Computed values

o-hafnium dioxide (Pca2₁), La-for-Hf substitution (La_Hf)
functional: DD-RSH-CAM
displacement of La from the lattice site in charge state +1: 0.18 angstrom

hafnium zirconate (P1̄), La-for-Zr substitution (La_Zr), chemically ordered alloy
functional: DD-RSH-CAM
displacement of La from the lattice site in charge state +1: 0.14 angstrom